DFT-HSE06 run on monoclinic Sr-Ag-Ga compound Sr₂AgGa [P2₁/m, #11] finished: D(E) averaged from about 0.4 eV below to about 0.4 eV above E_F = 0.554 states/eV per atom
r²SCAN+rVV10 run on orthorhombic Au-Ga compound AuGa [Pnma, #62] finished: D(E) averaged from about 0.4 eV below to about 0.4 eV above E_F = 0.256 states/eV per atom
DFT-r2SCAN run on hexagonal TiS (titanium(II) sulfide) [P6̄m2, #187], substitutional copper impurity at the titanium site (Cu_Ti), 1-in-18 replacement finished: D(E) averaged from about 0.4 eV below to about 0.4 eV above E_F = 0.393 states/eV per atom
DFT-PBEsol run on triclinic Pt-Cu compound Pt₇Cu₄ [P1̄, #2], neutral copper-site vacancy (V_Cu) (site 1 of 2), cell size N_atoms = 33 finished: D(E) averaged from about 0.4 eV below to about 0.4 eV above E_F = 0.940 states/eV per atom
DFT-PBEsol run on cubic MnFe₂Si (manganese iron silicide) [Fm3̄m, #225], substitutional zinc impurity at the manganese site (Zn_Mn), 25% Zn substitution finished: D(E) averaged from about 0.4 eV below to about 0.4 eV above E_F = 0.709 states/eV per atom, spin polarization near E_F = 61.32 %, net magnetic moment of the simulation cell (spin only) = 7.01 Bohr magnetons, largest on-site spin moment = 2.238 Bohr magnetons
DFT-PBEsol run on trigonal Pd-Au-Ag-Sn compound PdAu₃Ag₅Sn₃ [P3m1, #156] finished: D(E) averaged from about 0.4 eV below to about 0.4 eV above E_F = 0.339 states/eV per atom
WC run on trigonal SrRh₂O₆ (strontium rhodium oxide) [P3̄1m, #162] finished: D(E) averaged from about 0.4 eV below to about 0.4 eV above E_F = 0.776 states/eV per atom, spin polarization near E_F = 2.84 %, largest on-site spin moment = 0.541 Bohr magnetons
optB88-vdW run on rock-salt LuS [Fm-3m] finished: D(E) averaged from about 0.4 eV below to about 0.4 eV above E_F = 0.387 states/eV per atom
DFT-HSE06 run on monoclinic Ge₃Bi₂Te₆ [Cm, #8], substitutional antimony impurity at the tellurium site (Sb_Te) (site 4 of 6), 1-in-18 replacement finished: D(E) averaged from about 0.4 eV below to about 0.4 eV above E_F = 0.145 states/eV per atom
BEEF-vdW run on Ni6Zn2C [P4/mmm] finished: D(E) averaged from about 0.4 eV below to about 0.4 eV above E_F = 0.605 states/eV per atom
DFT-HSE06 run on orthorhombic HfW₂MoSi₇As [Amm2, #38], dopants on nearby sites finished: D(E) averaged from about 0.4 eV below to about 0.4 eV above E_F = 0.216 states/eV per atom
DFT-r2SCAN run on RuCo5Al6 [C2/m] finished: D(E) averaged from about 0.4 eV below to about 0.4 eV above E_F = 0.269 states/eV per atom
DFT-HSE06 run on triclinic Ca-Pd-Ga compound CaPdGa₁₁ [P1̄, #2] finished: D(E) averaged from about 0.4 eV below to about 0.4 eV above E_F = 0.306 states/eV per atom
OFR2 run on trigonal Ba₃Ru₂BiO₉ (barium ruthenium bismuth oxide) [P3̄m1, #164], substitutional nitrogen impurity at the oxygen site (N_O) (next to 1 Ru), 1-in-18 replacement finished: D(E) averaged from about 0.4 eV below to about 0.4 eV above E_F = 0.563 states/eV per atom
MS0 run on tetragonal Ti-Mo-Ni compound Ti₃MoNi₂ [P4/mmm, #123], neutral titanium antisite on the nickel site (Ti_Ni), cell size N_atoms = 24 finished: D(E) averaged from about 0.4 eV below to about 0.4 eV above E_F = 1.042 states/eV per atom
DFT-HSE06 run on rhombohedral Ba-Rh-Pt-Ga compound BaRhPt₂Ga₄ [R3̄m, #166], neutral rhodium-site vacancy (V_Rh), cell size N_atoms = 32 finished: D(E) averaged from about 0.4 eV below to about 0.4 eV above E_F = 0.325 states/eV per atom
DFT (LDA) run on orthorhombic Sc₂ZrNi₄Si₄ (scandium zirconium nickel silicide) [Immm, #71], substitutional lead impurity at the silicon site (Pb_Si) (6-fold site), 1-in-16 replacement finished: D(E) averaged from about 0.4 eV below to about 0.4 eV above E_F = 0.562 states/eV per atom
DFT-PBEsol run on orthorhombic MoW₃Si₄Ge₄ [Immm, #71] finished: D(E) averaged from about 0.4 eV below to about 0.4 eV above E_F = 0.196 states/eV per atom, enthalpy of mixing ΔH_mix from the Cmmm end members MoSiGe and WSiGe = 0.321 meV/atom
DFT-r2SCAN run on monoclinic Sc₂MnGaC (scandium manganese gallium carbide) [C2/m, #12] finished: D(E) averaged from about 0.4 eV below to about 0.4 eV above E_F = 0.371 states/eV per atom
DFT-r2SCAN run on Cs2HgF5 [P4/mmm], In substituting for Hg, 1 in 4 finished: D(E) averaged from about 0.4 eV below to about 0.4 eV above E_F = 0.311 states/eV per atom
r²SCAN+D3(BJ)-ATM run on tetragonal Mg-Pd-Ag compound Mg₃Pd₁₂Ag [P4/mmm, #123], neutral magnesium-site vacancy (V_Mg) (site 1 of 2), cell size N_atoms = 32 finished: D(E) averaged from about 0.4 eV below to about 0.4 eV above E_F = 0.855 states/eV per atom
vdW-DF-cx run on cubic Ti₄Ir₇Si₆ (titanium iridium silicide) [Im3̄m, #229], substitutional tantalum impurity at the titanium site (Ta_Ti), 1-in-8 replacement finished: D(E) averaged from about 0.4 eV below to about 0.4 eV above E_F = 0.791 states/eV per atom
HSE12s run on rhombohedral In₂S (indium(I) sulfide) [R3̄m, #166] finished: D(E) averaged from about 0.4 eV below to about 0.4 eV above E_F = 0.283 states/eV per atom
HISS run on tetragonal SrAuCuSi₂ (strontium gold copper silicide) [I4̄m2, #119] finished: D(E) averaged from about 0.4 eV below to about 0.4 eV above E_F = 0.248 states/eV per atom